{"compound": "Al1 Ga1 S3", "space_group": "Cc", "method": "DFT (LDA)", "remark": "doubtful: it includes the strain energy of another functional's geometry", "formation energy referenced to the I41md phases of Ga₂S₃ and Al₂S₃ [meV atom⁻¹]": 2.195}